Q: What does HSE give for Ca4MgAg (space group P4/mmm)?
A: The elastic constant C33 is 30.59 GPa, the elastic constant C44 is 16.29 GPa and the Poisson's ratio (Hill average) is 0.285.

Task: estimate the GGA-PBEsol result for a P_N center in Ba3FeN3 (space group P63/m) (on 1 of 12 sublattice sites).
Answer: substitution energy 0.5 eV

Task: estimate the MACE-MPA-0 (machine-learned potential) result for the (001) surface of Ti6MoCo5 (space group Immm) (12.6 Å film).
Answer: surface energy 2.1 J/m²

Task: estimate the HSE result for FrRuF6 (space group R-3m).
Answer: calculated band gap 3.8 eV

Q: What does GGA-PBEsol give for Au2CuZn4 (space group R-3m)?
A: The formation energy is -0.2 eV per atom.

Task: estimate the HSE result for Sn substituting for Fe in LiMgFeO3 (space group C2) (1 in 8) (remark: doubtful: the k-mesh, or the interpolation on it, may be too coarse).
Answer: calculated gap between filled and empty levels 0.068 eV

Task: estimate the GGA-PBEsol result for a Mg_Cu center (site 2 of 2) in Ni2Ag2Cu2Al9 (space group P3m1) (on 1 of 6 sublattice sites).
Answer: substitution energy 1.7 eV

Task: estimate the HISS result for a 2D sheet of PbSnSSe (space group Pm) (1L nanosheet) (remark: doubtful).
Answer: electron affinity 4.0 eV